{"formula": "Pd₅SiSb", "sg": "P4/mmm", "xc": "DFT (r2SCAN)", "spectral extent of optical hyperbolicity [eV]": 0.00, "mean interband ε″ (800–2500 nm)": 45}
{"formula": "ScNbC₂", "sg": "P6₃/mmc", "xc": "DFT (r2SCAN)", "ε′(633 nm)": -1.7, "imaginary part of the relative permittivity at 633 nm": 15}
{"formula": "K₂BaAm₂O₇", "sg": "I4/mmm", "xc": "DFT (r2SCAN)", "total magnetic moment per atom [μ_B/atom]": 0.00}
{"formula": "Nd₄Cu₂O₇", "sg": "C2/m", "xc": "DFT (r2SCAN)", "electron effective mass along [010] [m_e]": 0.33, "m_e* along c [m_e]": 0.51, "conduction-band effective mass along the bc-plane normal [m_e]": 0.74}
{"formula": "SrCu₁₁", "sg": "I4₁/amd", "xc": "DFT (r2SCAN)", "volume-specific absorption cross-section σ_abs/V of a small sphere in H₂O (400–700 nm) [μm²/μm³]": 24, "volume-specific absorption cross-section σ_abs/V of a small sphere in H₂O (700–1350 nm) [μm²/μm³]": 2.4}
{"formula": "Pd₅SnSi", "sg": "P4/mmm", "xc": "hybrid DFT (HSE06)", "computed band gap E_g [eV]": 0.00}
{"formula": "CuAu₄Zn₃", "sg": "I4/mmm", "xc": "DFT (r2SCAN)", "shortest Au–Zn bond length [angstrom]": 2.70, "shortest Cu–Au bond length [angstrom]": 2.71}
{"formula": "Zr₅Hg₃", "sg": "P4/mmm", "xc": "DFT (r2SCAN)", "total m_s (with SOC) [μB per formula unit]": 0.00}
{"formula": "Sr4Sb2O", "sg": "P21/m", "xc": "r2SCAN+rVV10", "formation energy per atom [eV/atom]": -1.74}
{"formula": "NdMoBO6", "sg": "P21/c", "xc": "hybrid DFT (HSE06)", "remark": "4f levels left out", "computed smallest valence-to-conduction band separation at the same k-point [eV]": 5.30}
{"formula": "Y₃AgSnS₇", "sg": "P6₃", "xc": "DFT (r2SCAN)", "computed band gap E_g [eV]": 1.91}
{"formula": "C₁₃H₈N₂O₅", "sg": "Fdd2", "xc": "r2SCAN+rVV10", "shortest C–H bond length [angstrom]": 1.08, "shortest C–O bond length [angstrom]": 1.23, "shortest O–N bond length [angstrom]": 1.23, "distance between nearest carbon atoms [angstrom]": 1.38}
{"formula": "Cu₂ZnSnSe₃S", "sg": "Cm", "xc": "DFT (r2SCAN)", "3d-projected electron count per Cu site in the occupied bands": 9.8, "centroid of the occupied Cu 3d PDOS (E_F = 0) [eV]": -2.00, "3d-projected electron count per Zn site in the occupied bands": 10, "centroid of the occupied Zn 3d PDOS (E_F = 0) [eV]": -7.50, "5s-projected electron count per Sn site in the occupied bands": 1.3, "centroid of the occupied Sn 5s PDOS (E_F = 0) [eV]": -8.80}
{"formula": "Yb₅Pb₃", "sg": "P6₃/mcm", "xc": "DFT (r2SCAN)", "mean Bader basin volume V_Bader of Yb [Å³]": 21.0, "mean Bader basin volume V_Bader of Pb [Å³]": 48.3}
{"formula": "Ti₂₀Si₁₂C", "sg": "P2/m", "xc": "DFT (r2SCAN)", "3d-projected electron count per Ti site in the occupied bands": 3.0, "centroid of the occupied Ti 3d PDOS (E_F = 0) [eV]": -1.70, "3p-projected electron count per Si site in the occupied bands": 3.2, "centroid of the occupied Si 3p PDOS (E_F = 0) [eV]": -3.01, "2p-projected electron count per C site in the occupied bands": 3.4, "centroid of the occupied C 2p PDOS (E_F = 0) [eV]": -3.26}
{"formula": "Pd₄Ag₄Au", "sg": "I4/mmm", "xc": "DFT (r2SCAN)", "distance between nearest palladium atoms [angstrom]": 2.75, "shortest Pd–Ag bond length [angstrom]": 2.81, "shortest Pd–Au bond length [angstrom]": 2.86}